Simulation summary

At the r2SCAN+U level, orthorhombic CeNb₂O₆ (Pmma) shows an E_form of -3.27 eV/atom. According to r²SCAN, AgAlSiS4 (I-4) has an E_form of -0.84 eV/atom. According to r2SCAN+rVV10, tetragonal Zr₃O₄TeS (P4/nmm) has an E_form of -3.00 eV/atom. According to r2SCAN+U, Cr3V2O10 (P21/c) has an E_form of -2.27 eV/atom. At the r²SCAN level, orthorhombic MgThS₃ (Pnma) shows an E_form of -2.03 eV/atom. According to HSE06+D3, monoclinic Tl₂Hg₃S₄ (C2/c) has an E_form of -0.29 eV/atom. At the r2SCANh level, Ca2YNbO6 (R3) shows an E_form of -3.39 eV/atom. At the r2SCAN+rVV10 level, gamma-magnesium orthogermanate shows an E_form of -2.62 eV/atom. According to r2SCAN0, orthorhombic SiO₂ (silicon dioxide) (I2₁2₁2₁) has an E_form of -3.07 eV/atom. In experiments on SiO2 (alpha quartz, P3121), the formation enthalpy is -910.94 kJ/mol. At the r²SCAN level, orthorhombic Pa₂O₄S (Cmmm) shows an E_form of -3.46 eV/atom. According to GGA-PBE, tetragonal NiRh₃As₂ (P4̄m2) has an E_form of -0.36 eV/atom. At the r²SCAN level, cubic CaIrAs (P2₁3) shows an E_form of -0.85 eV/atom. According to GGA-PBEsol, monoclinic Cs₃AuF₆ (C2/m) has an E_form of -2.09 eV/atom. According to r2SCAN+rVV10, monoclinic InPaO₄ (C2/c) has an E_form of -3.07 eV/atom. At the GGA-PBE level, tetragonal CsAl₂I₇ (I4₁md) shows an E_form of -0.88 eV/atom. According to GGA-PBEsol, orthorhombic Th₂Pd₂Sn (Cmmm) has an E_form of -0.82 eV/atom. According to r2SCAN+D3, orthorhombic TiNF (titanium nitride fluoride) (Pmmn) has an E_form of -2.48 eV/atom. At the r²SCAN level, Mn5NiGa3 (C2/m) shows an E_form of -0.22 eV/atom. According to GGA-PBE, Cs5CoO4 (I-4) has an E_form of -1.08 eV/atom. According to r2SCAN+rVV10, monoclinic CsBaSbP₆ (P2₁/m) (no spin) has an E_form of -0.52 eV/atom. According to r2SCAN+U, trigonal MnF₃ (manganese trifluoride) (P3₁21) has an E_form of -2.76 eV/atom. Experimentally, MnF3 (C2/c) has a formation enthalpy of -261 kcal/mol (298.15 K). According to r²SCAN, cubic TmRuGa₃ (Pm3̄m) has an E_form of -0.63 eV/atom. At the r²SCAN level, LiGaSi2O6 (Aea2) shows an E_form of -2.70 eV/atom. According to r²SCAN, B2 LuIr (Pm3̄m) has an E_form of -1.01 eV/atom. In the lab, LuIr (Pm-3m) shows a formation enthalpy of -171 kJ/mol (298 K, high temperature calorimetry).